Simulation summary

Mg3PtAu2 (110) in P4/mmm, 4.5 Å slab
functional: HSE12s
calculated band gap: 0.00 eV

TaW3Mo4 in Immm
functional: HSE06
calculated band gap: 0.00 eV

InGa2AlSe6 (001) in C2/c, 13.0 Å slab
functional: HSE06
calculated band gap: 1.80 eV

Pd2Ni2AgIn5 (11-20) in P3m1, 8.8 Å slab
functional: HSE06
calculated band gap: 0.00 eV

BaFeRhAs2 (100) in I-4m2, 6.0 Å slab
functional: HSE12
calculated band gap: 0.00 eV

CdCN2 (11-20) in R-3m, 5.3 Å slab
functional: HSE06
calculated band gap: 3.33 eV

AgSnCl3 (0001) in R-3, 12.0 Å slab
functional: HSE06
calculated band gap: 4.02 eV

Rb2HOBr in P21/m, (010) surface, 11.0 Å film
functional: HSE06
calculated band gap: 4.30 eV

Y6LuGaO in F-43m
functional: HSE06
calculated band gap: 0.00 eV

Mg2GaAl3O8 in R3m
functional: LAK
calculated band gap: 4.66 eV

Nb6Mo5Pt (001) in Immm, 20.3 Å slab
functional: HSE06
calculated band gap: 0.00 eV

BaPdZn2 in Cmcm
functional: TM
calculated band gap: 0.00 eV

Sr3Mn2NiO9 in P-3m1
functional: HSE06
calculated band gap: 0.00 eV

Hf5C4N (010) in Immm, 6.9 Å slab
functional: optPBE-vdW
calculated band gap: 0.00 eV

Ba4PbAt4, (001)-oriented film, about 11 Å thick, orientation given in the ordered crystal's axes, with iodine in place of the outermost astatine
functional: TASK
calculated band gap: 1.29 eV

MnCuGa, (11-20)-oriented film, thickness ≈ 8 Å, Ag substituted for the outermost Cu
functional: PBEsol+DMFT
calculated band gap: 0.00 eV

LiCaBi in Pnma
functional: rMS-RPBEl
calculated band gap: 0.64 eV

La2Zr2BiSb in Fmm2
functional: r2SCAN
calculated band gap: 0.00 eV

ZrSn4S2Se8 in Cm
functional: HSE06+D3(BJ)
calculated band gap: 0.83 eV

AlInO3 in C2/m
functional: PBEsol+D3
calculated band gap: 2.48 eV

MgZn2S2Se (100) in Imm2, 5.8 Å slab
functional: HSE06
calculated band gap: 3.32 eV

Ca2MnO4 (010) in Pbam, 9.2 Å slab
functional: PBEsol
calculated band gap: 1.11 eV

Ga2GeO in Fdd2
functional: r2SCAN
calculated band gap: 0.00 eV

RaSr2NiO5 in Immm
functional: PBEsol
calculated band gap: 0.00 eV

CaLa2Zn (110) in P4mm, 10.3 Å slab
functional: r2SCAN
calculated band gap: 0.00 eV

Fe2Al (110) in I41/amd, 6.3 Å slab
functional: PBEsol
calculated band gap: 0.00 eV

BaRh2GeP in I4mm
functional: HSE06
calculated band gap: 0.00 eV

V2Al3 (001) in P4132, 11.6 Å slab
functional: PBEsol
calculated band gap: 0.00 eV

Y3PtGa3Sn2 in P-62m
functional: r2SCAN+SOC
calculated band gap: 0.00 eV

Zr2NbSi2 (101) in P4/mbm, 11.4 Å slab
functional: HSEsol
calculated band gap: 0.00 eV

URhIn (10-10) in P-62m, 12.3 Å slab
functional: HSE06
calculated band gap: 0.00 eV

ZrO2, (110)-oriented film, film thickness ~7 Å
functional: r2SCAN
calculated band gap: 3.78 eV